[RPBE] (51-1)-oriented Ag₂AlAu₈ surface in C2/m: surface energy σ = 0.54 J/m^2
[r²SCAN+rVV10] CsNi₂Te₃ in R-3m: total magnetic moment per atom = 0.00 μB per atom
[r²SCAN+rVV10] Li2VF6 in R-3, (0001) surface: depth of the valence band maximum below the vacuum level in semilocal DFT = 7.50 eV, electron affinity Eea calculated with a semilocal XC functional = 6.68 eV
[HSE06] MoO₅S in P4/n: calculated VBM–CBM gap = 1.82 eV